Simulation summary

With r2SCAN ΔSCF on r2SCAN+rVV10 geometries, we obtain for a surface Zn atom (bonded to 3 O, and to F of the adsorbate; 1.6 Å below the adsorbate-free surface's top heavy atom) beside intact adsorbed WF6 on bare amorphous InGaZnO₄ substrate (adsorbate coverage of 0.86 per nm²) (remark: its lab check passed, but had no case like this; one small patch, and a learned potential made the glass; partly dissociated, with a bond stretched by over 18%; its calibration, in a metal, may not carry over; a bond of the surface opens) a Zn 2p3/2 core ionization energy (relative to the vacuum level of the surface with no adsorbate, calibrated using one experimental peak) of 1027.63 eV.

With r2SCAN ΔSCF on r2SCAN+rVV10 geometries, we obtain for a surface Zn atom (bonded to 2 O and 2 F, and to Cl of the adsorbate; 2.7 Å below the adsorbate-free surface's top heavy atom) beside reacted MoO2Cl2 (split into ClMoO2 (on F, O and Zn) and Cl (on Zn)) on fluorinated wurtzite ZnO(10-10), with 11.9 F per nm² (adsorbate coverage of 0.75 per nm²) (remark: its lab check passed, but had no case like this; the surface is metastable, as it has a lower form; its calibration, in a metal, may not carry over; other products may be lower) a Zn 2p3/2 core ionization energy (relative to the vacuum level of the surface with no adsorbate, calibrated using one experimental peak) of 1028.67 eV.